Computed values

fluorite-type PtAl₂ (Fm3̄m, no. 225), Al-site Ge (Ge_Al), 1 in 16 | PBE (remark: doubtful: it includes the strain energy of another functional's geometry) | energy of substitution: 0.73 eV